Computed values

| Crystal | Space group | Case | Functional | Result |
|---|---|---|---|---|
| FeMn3B2 | Fmm2 | +1% biaxial strain in the (001) plane | DFT (r2SCAN) | lowest optical phonon at the zone centre (negative if imaginary) 253.1 cm⁻¹ |
| ZnBiAsSe | R3m, #160 | same cell size and shape as ZnInAsSe | MVS | theoretical band gap 0.2 eV |